Computed values

Compound & Symmetry & System & Theory & Calculated lowest direct band-gap energy E$_{dir}$ [eV] & lab value \\
\hline
InGaAs$_2$ & P3m1 & on the lattice of InGaP2 & DFT-LDA & 0.174 & unstrained Ga0.5In0.5As (alloy, F-43m): band gap = 0.75 eV \\
PbGeAs2O8 & C2/m & - & revTPSS & 3.488 & - \\